PbCuPuS3 [P21/m]
functional: DFT (r2SCAN)
site moments (Pu): 4.73 μB

RbKNpBr6 [P-31c]
functional: r²SCAN+rVV10
site moments (Np): 2.97 μB

CaAl3AmO7 [P21]
functional: DFT (r2SCAN)
site moments (Am): 5.48 μB

Mn3RhAs4 [P2/m]
functional: DFT (r2SCAN)
site moments (Rh): 0.34 μB

Mn2TaTe6 [C2/m]
functional: r²SCAN+rVV10
site moments (Mn): 3.79 μB
site moments (Ta): 0.31 μB

FeCo8Ir2 [C2/m]
functional: DFT (r2SCAN)
site moments (Fe): 3.02 μB
site moments (Ir): 0.69 μB

NiPd2Cu [R-3m]
functional: DFT (r2SCAN)
site moments (Ni): 1.07 μB
site moments (Pd): 0.17 μB

FePdAu [C2/m]
functional: DFT (r2SCAN)
site moments (Fe): 3.28 μB
site moments (Pd): 0.31 μB
site moments (Au): 0.04 μB

MnSnS2 [R-3m]
functional: DFT (r2SCAN)
site moments (Mn): 3.62 μB
site moments (S): -0.07 μB

Hf6FeGe2 [P-62m]
functional: DFT (r2SCAN)
site moments (Fe): 1.95 μB

ScVSi [P4/nmm]
functional: DFT (r2SCAN)
site moments (Sc): 0.22 μB
site moments (V): 0.11 μB

MnAu6Sn [C2/m]
functional: DFT (r2SCAN)
site moments (Mn): 4.34 μB